HSE06-D3(BJ)//r2SCAN+rVV10 gives the reaction MoO2Cl2 → MoO2Cl* + Cl* (dissociative adsorption) on clean buckled-dimer Ge(100)-p(2×2) (1.28 nm² surface cell) (remark: r2SCAN+rVV10 missed its lab check on barriers; its electronic state is in doubt) a reverse reaction barrier of 0.68 eV.
r2SCAN meta-GGA predicts that a regular O atom near the interface of Al2O3 on cation-terminated In0.5Ga0.5As(001) (1.5 Å into the amorphous Al2O3 from interface 2, the lower cation-terminated (001) face of In0.5Ga0.5As against Al2O3, total charge +1, reaction: H in a bond of the channel → H on the interface's O) (remark: one path at one site in one model; the bonds that change differ from those named; the products have a lower arrangement; not checked against measurements) has an activation energy of the reverse reaction of 1.55 eV and an energy of reaction (final minus initial state) of -0.65 eV.
HSE06-D3(BJ)//r2SCAN+rVV10 predicts that the reaction O-H* + O-GaCl2* → (O)2GaCl* + HCl (later ligand exchange; following O-H* + GaCl3 → O-GaCl2* + HCl; the grafted Ga is bonded to one O and one OH of the surface) on non-crystalline SiO₂ bearing 4.1 surface OH groups per nm² (1.45 nm² supercell) (remark: r2SCAN+rVV10 missed its lab check on barriers; one patch of a glass that a learned potential made; other bonds change too) has a backward activation energy from the adsorbed product complex of 0.34 eV and an overall activation energy (maximum energy increase from any state to any later state, including desorption) of 1.85 eV.
rev-vdW-DF2//r2SCAN+rVV10 gives the reaction O-H* + Al2Cl6 → O-Al2Cl5* + HCl (first ligand exchange) on hydroxylated α-Al2O3(0001), with 15.3 bridging OH per nm² (1.37 nm² cell) (remark: r2SCAN+rVV10 missed its lab check on barriers; a barrierless path may exist; a higher saddle may lie on the way; other bonds change too) a backward activation energy from the adsorbed product complex of 0.60 eV.
HSE06 hybrid DFT predicts that a regular Si-Si bond near the interface of SiO2 on Si(001) (model 2) (1.9 Å into the Si from interface 1, total charge +1, reaction: Si-H-Si → Si-Si + H on a nearby anion) (remark: one path at one site in one model; the products have a lower arrangement; not checked against measurements) has an activation energy of the reverse reaction of 0.68 eV and an energy of reaction (final minus initial state) of 0.77 eV.